Computed values

crystal; case; theory; remark; vacuum level on the side the polarization points toward minus that on the opposite side [eV]
polar o-phase (Pca21) ZrO₂ (001) film with 8 layers of metal ions and vacuum on both sides; bulk polarization along c, pristine surfaces, named by the polarization of the unrelaxed slab; r2SCAN on r2SCAN+rVV10 geometries; "not checked against measurements; the film left that phase as it relaxed, and what it became depends on the search"; 0.00
polar o-phase (Pca21) Hf₀.₅Zr₀.₅O₂ (111) film with 5 layers of metal ions and vacuum on both sides; [001] polar axis, Hf and Zr on alternating atomic planes, HF adsorbed on both surfaces at 4 per 45 Å² each; PBEsol on r2SCAN+rVV10 geometries; "not checked against measurements; some molecules are loosely bound and turn easily; sensitive to the arrangement of H"; -2.30
polar o-phase (Pca21) HfO₂ (111) film with 10 layers of metal ions and vacuum on both sides; polar axis: c, cell area: 45 Å², adsorbed H₂O: 4 per face, H⁺ moved from positive to negative face: 1; LDA on r2SCAN+rVV10 geometries; "not checked against measurements; some molecules are loosely bound and turn easily; sensitive to the arrangement of H"; 1.19